Computed values

formula  symmetry  system  method  remark  result
tetragonal Ga2Co3V  No. 123  (110) slab, thickness t = 7.6 Å  DFT (PBEsol)  -  surface energy 2.2 J/m²
monoclinic ordered MgZr0.5Ti0.5O3  No. 14  -  DFT (PBEsol)  doubtful: the cell and its end members may not have kept one structure  energy of mixing from MgTiO3 and MgZrO3 in the Pnma structure 12.94 meV/atom
tetragonal MoNb2  No. 139  -  DFT (PBEsol)  -  volume 17 Å³ per atom
tetragonal PdNb  No. 123  (110) slab, thickness t = 7.9 Å  r2SCAN meta-GGA  -  density of states within about 0.2 eV of the Fermi level 1.047 states/eV per atom
tetragonal AuPdPt4  No. 123  (110) slab, thickness t = 7.9 Å  r2SCAN meta-GGA  -  density of states within about 0.2 eV of the Fermi level 1.545 states/eV per atom
rhombohedral ordered Ta1.5Nb1.5Mo  No. 166  -  DFT (PBEsol)  -  volume 17 Å³ per atom
trigonal Zn3Cd3Se5Te  No. 156  substitutional iodine impurity at the selenium site (ISe) (site 2 of 5), 1-in-15 replacement  AM05  -  calculated widest gap near the Fermi level 0.535 eV; calculated gap between filled and empty levels 0.000 eV
tetragonal CuPdV2  No. 123  substitutional silver impurity at the copper site (Ag(Cu)), 1-in-8 replacement  DFT (PBEsol)  -  density of states within about 0.4 eV of the Fermi level 1.024 states/eV per atom
hexagonal InAuY  No. 189  (10-10) slab, thickness t = 13.2 Å  DFT (PBEsol)  -  surface energy 1.4 J/m²
hexagonal PtLa2As2  No. 194  (10-10) slab, thickness t = 3.8 Å  HSE06 hybrid DFT  doubtful: it includes the strain energy of another functional's geometry  surface energy 1.2 J/m²
monoclinic Al2Au6Pd3Ni5  No. 5  -  SG4  -  calculated band gap 0.0 eV
tetragonal Zr3Mg  No. 123  neutral vacancy on the zirconium sublattice (VZr) (next to 4 Mg and 8 Zr), supercell size: 36 atoms  rSCAN  -  density of states within about 0.4 eV of the Fermi level 0.947 states/eV per atom